DFT results

compound; space group; case; theory; remark; result
MgAg (10-10) surface; R-3m; 4.3 Å thick; DFT-PBE; -; electronic density of states near the Fermi level (within about 0.2 eV) 0.446 states/eV per atom
NiFe; P-6m2; (11-20) surface, 6.2 Å film; DFT-r2SCAN; doubtful; "electronic density of states near the Fermi level (within about 0.2 eV) 0.671 states/eV per atom; spin polarization P close to the Fermi level -59.63 %"
ZrTi2N3; Immm; (001) surface, 13.9 Å film; DFT (LDA); -; electronic density of states near the Fermi level (within about 0.2 eV) 0.397 states/eV per atom
MnP-type palladium monosilicide (100) surface; Pnma; 11.1 Å thick; DFT-PBEsol; -; electronic density of states near the Fermi level (within about 0.2 eV) 0.363 states/eV per atom
vanadium monoboride (110) surface; Fm-3m; 7.6 Å thick; DFT-PBE; -; electronic density of states near the Fermi level (within about 0.2 eV) 0.773 states/eV per atom
MnNi4; I4/mmm; -; DFT-PBEsol; doubtful; electronic density of states near the Fermi level (within about 0.2 eV) 1.776 states/eV per atom
Ti4CN (100) surface; Cmmm; 3.5 Å thick; DFT-PBE; -; electronic density of states near the Fermi level (within about 0.2 eV) 1.040 states/eV per atom
Zr3CN2; P-3m1; -; optB88-vdW; -; electronic density of states near the Fermi level (within about 0.2 eV) 0.305 states/eV per atom
Rh2Al9 (001) surface; P2_1/c; 13.0 Å thick; DFT-PBEsol; -; electronic density of states near the Fermi level (within about 0.2 eV) 0.355 states/eV per atom
vanadium dioxide; -; film with its surfaces parallel to the (100) planes, ~11 Å thick; WC; -; "electronic density of states near the Fermi level (within about 0.2 eV) 0.433 states/eV per atom; spin polarization P close to the Fermi level 95.51 %; max. atomic spin moment ms 1.250 Bohr magnetons"
L10 NiCu (101) surface; P4/mmm; 6.0 Å thick; DFT (LDA); doubtful; electronic density of states near the Fermi level (within about 0.2 eV) 1.274 states/eV per atom
NbNiSi; F-43m; (110) surface, 10.0 Å film; DFT-PBEsol; doubtful; electronic density of states near the Fermi level (within about 0.2 eV) 0.437 states/eV per atom
ThRu2B2 (001) surface; Fddd; 7.5 Å thick; DFT-PBEsol; -; electronic density of states near the Fermi level (within about 0.2 eV) 0.581 states/eV per atom
MgTaN2; -; film with its surfaces parallel to the (110) planes, film thickness ~9 Å, {100}-oriented with respect to the parent cubic axes, Zn in place of the outermost Mg; DFT-PBEsol; -; electronic density of states near the Fermi level (within about 0.2 eV) 0.177 states/eV per atom
Pd; Fm-3m; (111) surface, 6.7 Å film; PW91; -; electronic density of states near the Fermi level (within about 0.2 eV) 2.258 states/eV per atom
AuCu I (110) surface; -; 6.1 Å thick; DFT-PBE; -; electronic density of states near the Fermi level (within about 0.2 eV) 0.317 states/eV per atom
ZrTi3; P63/mmc; (0001) surface, 4.7 Å film; rev-vdW-DF2; -; electronic density of states near the Fermi level (within about 0.2 eV) 1.594 states/eV per atom
Nb; Im-3m; (110) surface, 9.3 Å film; DFT-PBEsol; -; electronic density of states near the Fermi level (within about 0.2 eV) 1.334 states/eV per atom
TiMo2RuN2; Imm2; (100) surface, 6.3 Å film; DFT-PBE; -; electronic density of states near the Fermi level (within about 0.2 eV) 0.649 states/eV per atom
Al3Co; -; film with its surfaces parallel to the (111) planes, t ≈ 11 Å, outermost Al atoms replaced with Ag; DFT (LDA); -; electronic density of states near the Fermi level (within about 0.2 eV) 0.468 states/eV per atom
Ta3B2; -; film with its surfaces parallel to the (100) planes, t ≈ 9 Å, outermost Ta atoms replaced with Mo; DFT (LDA); -; electronic density of states near the Fermi level (within about 0.2 eV) 0.586 states/eV per atom
Cu4Zn (110) surface; I4/m; 12.3 Å thick; rSCAN; -; electronic density of states near the Fermi level (within about 0.2 eV) 0.302 states/eV per atom
1T-niobium diselenide; -; atomically thin sheet, 1L nanosheet; DFT (LDA); -; electronic density of states near the Fermi level (within about 0.2 eV) 0.695 states/eV per atom
tungsten disilicide; -; film with its surfaces parallel to the (001) planes, t ≈ 12 Å, outermost Si atoms replaced with Ge; SCAN; -; electronic density of states near the Fermi level (within about 0.2 eV) 0.507 states/eV per atom